{"formula": "Mg2TiIn4", "sg": "I4/mmm, tetragonal", "xc": "r²SCAN", "bulk elastic modulus [GPa]": 62}
{"formula": "sudovikovite (platinum diselenide)", "xc": "r²SCAN+rVV10", "bulk elastic modulus [GPa]": 46}
{"formula": "L10 CrPt", "sg": "P4/mmm", "xc": "r²SCAN", "bulk elastic modulus [GPa]": 197}
{"formula": "Ca3InGa", "sg": "Cmcm, orthorhombic", "xc": "r²SCAN", "bulk elastic modulus [GPa]": 30}
{"formula": "BaGaBi2", "sg": "C2/c, monoclinic", "xc": "r²SCAN+rVV10", "bulk elastic modulus [GPa]": 33}
{"formula": "MgPd3As", "sg": "C2/m", "xc": "r²SCAN", "bulk elastic modulus [GPa]": 123}
{"formula": "AuPSe", "sg": "Pca21, orthorhombic", "xc": "r²SCAN+rVV10", "bulk elastic modulus [GPa]": 47}
{"formula": "Pd3Ag2Au3", "sg": "Immm", "xc": "r²SCAN", "bulk elastic modulus [GPa]": 151}